Formula, System, Method, Remark, E_elec(products) − E_elec(reactants) [eV], "Free energy of reaction, ΔGr, at 200 °C and a partial pressure of 1 bar for each gas [eV]", "Free energy of reaction, ΔGr, at 300 °C and a partial pressure of 1 bar for each gas [eV]", "Free energy of reaction, ΔGr, at 400 °C and a partial pressure of 1 bar for each gas [eV]"
reaction Ir(MeCp)(cod)(g) + 75/2 H2O2(g) → Ir(s) + 14 CO2(g) + 47 H2O(g), "cod: 1,5-cyclooctadiene", rev-vdW-DF2, "this method missed its lab check, putting depositions too far uphill", -116.04, -131.61, -134.69, -137.68
reaction Ir(acac)(CO)2(g) + 4 Al(CH3)3(g) → IrAl3(s) + AlH2(acac)(g) + 4 C2H2(g) + 2 CO(g) + 5 H2(g) + 4 CH4(g), acac: acetylacetonate, rev-vdW-DF2, "this method missed its lab check, putting depositions too far uphill", 7.38, 0.28, -0.92, -2.13
reaction Ni(tmeda)Cl2(g) + 5/4 Si2H6(g) → NiSi2(s) + tmeda(g) + 1/2 SiCl4(g) + 15/4 H2(g), tmeda: tetramethylethylenediamine, rev-vdW-DF2, "this method missed its lab check, putting depositions too far uphill", -2.51, -4.35, -4.68, -5.02
reaction Ir(cod)Cp(g) → Ir(s) + 35/4 C(s) + 17/4 CH4(g), "cod: 1,5-cyclooctadiene", optB88-vdW//rev-vdW-DF2, "this method missed its lab check, putting depositions too far uphill", -5.90, -8.20, -8.63, -9.05
reaction Ti(N(CH3)2)4(g) + 2 Al(CH3)2Cl(g) → TiAl(s) + Al(CH3)Cl2(g) + 1/2 HN(CH3)2(g) + 7/2 CH3NCH2(g) + 3 CH4(g), -, RPBE//rev-vdW-DF2, "this method missed its lab check, putting depositions too far uphill", 2.26, -1.06, -1.69, -2.31
reaction MoHCp(CO)3(g) + 5 O2(g) → Mo(s) + 5 CO2(g) + 3 CO(g) + 3 H2(g), -, rev-vdW-DF2, "this method missed its lab check, putting depositions too far uphill", -17.46, -20.91, -21.54, -22.17
the reaction Rh(acac)3(g) + 9 NH3(g) → Rh(s) + 9 HCN(g) + 6 CO(g) + 39/2 H2(g), acac: acetylacetonate, optB88-vdW//rev-vdW-DF2, "this method missed its lab check, putting depositions too far uphill", 27.53, 6.45, 3.08, -0.34
reaction ScCp3(g) + 3/2 [Al(N(CH3)2)3]2(g) → Al3Sc(s) + 9 CH3NCH2(g) + 15/2 C2H2(g) + 9/2 H2(g), -, rev-vdW-DF2, "this method missed its lab check, putting depositions too far uphill", 33.06, 16.40, 13.42, 10.43
reaction NbI5(g) + 13/4 SiH2Cl2(g) → NbSi2(s) + 5/4 SiI4(g) + 13/2 HCl(g), -, rev-vdW-DF2, "this method missed its lab check, putting depositions too far uphill", 3.09, 1.06, 0.66, 0.26
the reaction TiBr4(g) + 7/2 [AlH(CH3)2]2(g) → TiAl2(s) + 4 Al(CH3)2Br(g) + AlH2(CH3)(g) + 5 CH4(g), -, rev-vdW-DF2, "this method missed its lab check, putting depositions too far uphill", -1.35, -4.69, -5.41, -6.11
the reaction Ru(Me-amd)2(CO)2(g) + 6 Al(C2H5)3(g) → RuAl6(s) + 2 CH3CHNCH3(g) + 13 C2H4(g) + 6 C2H6(g) + 2 CO(g) + 2 NH3(g), "Me-amd: N,N'-dimethylacetamidinate", optB88-vdW//rev-vdW-DF2, "this method missed its lab check, putting depositions too far uphill", 6.26, -5.93, -8.28, -10.56
reaction Ta(CH3)3Cl2(g) + 5 AlI3(g) → Ta(s) + 3 Al(CH3)I2(g) + 2 AlClI2(g) + 5/2 I2(g), -, RPBE//rev-vdW-DF2, "this method missed its lab check, putting depositions too far uphill", 3.32, 2.18, 1.94, 1.71
reaction Si2H6(g) → 2 Si(s) + 3 H2(g), -, rev-vdW-DF2, not checked against measurements, -0.58, -1.56, -1.74, -1.92
the reaction MoO2Br2(g) + 5/2 Si2H6(g) → MoSi2(s) + SiBr2(g) + 2 SiO(g) + 15/2 H2(g), -, r2SCAN+rVV10//rev-vdW-DF2, "this method missed its lab check, putting depositions too far uphill", 1.88, -2.27, -3.06, -3.85
reaction 3 Al(N(CH3)2)3(g) + Ni(CH2CHCH2)Cp(g) → NiAl3(s) + 17/5 CpH(g) + 9 HCN(g) + 173/10 H2(g), -, rev-vdW-DF2, "this method missed its lab check, putting depositions too far uphill", 22.90, 1.78, -1.72, -5.24
reaction 1/2 [IrCl3]2(g) + 5/4 SiH3Cl(g) → IrSi(s) + 1/4 SiHCl3(g) + 7/2 HCl(g), -, RPBE//rev-vdW-DF2, "this method missed its lab check, putting depositions too far uphill", -2.84, -4.04, -4.28, -4.52
reaction Ni(PF3)4(g) + 1/2 [AlCl3]2(g) + 3/2 H2(g) → NiAl(s) + 4 PF3(g) + 3 HCl(g), -, RPBE//rev-vdW-DF2, "this method missed its lab check, putting depositions too far uphill", 3.53, 0.29, -0.32, -0.93
the reaction Ru(dmbd)(CO)3(g) + 15/2 O2(g) → Ru(s) + 9 CO2(g) + 5 H2(g), "dmbd: 2,3-dimethylbutadiene", optB88-vdW//rev-vdW-DF2, "this method missed its lab check, putting depositions too far uphill", -29.79, -33.28, -33.86, -34.45
reaction 1/4 TiSi2(s) + SiH3Cl(g) → 3/2 Si(s) + 1/4 TiCl4(g) + 3/2 H2(g), -, RPBE//rev-vdW-DF2, "this method missed its lab check, putting depositions too far uphill", -0.10, -0.44, -0.50, -0.57
reaction Ir(acac)(CO)2(g) + Al(CH3)3(g) → IrAl(s) + CH3C(O)CHCCH2(g) + 2/3 CH3CCH(g) + 3 CO(g) + 11/3 H2(g), acac: acetylacetonate, RPBE//rev-vdW-DF2, "this method missed its lab check, putting depositions too far uphill", 4.91, 0.06, -0.76, -1.59
reaction 10 Mo(s) + (CH3)3CNH2(g) → 4 Mo2C(s) + Mo2N(s) + 11/2 H2(g), -, RPBE//rev-vdW-DF2, not checked against measurements, 0.59, -3.14, -3.65, -4.18
reaction Pt(PF3)4(g) + SiH3N(CH3)2(g) → PtSi(s) + HN(CH3)2(g) + 4 PF3(g) + H2(g), -, RPBE//rev-vdW-DF2, "this method missed its lab check, putting depositions too far uphill", 0.27, -2.76, -3.34, -3.91
the reaction Ti(C6H6)2(g) + 2 SiCl4(g) + 4 H2(g) → TiSi2(s) + 2 C6H6(g) + 8 HCl(g), -, optB88-vdW//rev-vdW-DF2, "this method missed its lab check, putting depositions too far uphill", 4.86, 2.64, 2.17, 1.71
reaction 2 Ni2Si(s) + Si2H6(g) → 4 NiSi(s) + 3 H2(g), -, r2SCAN+rVV10//rev-vdW-DF2, not checked against measurements, -1.14, -2.08, -2.25, -2.43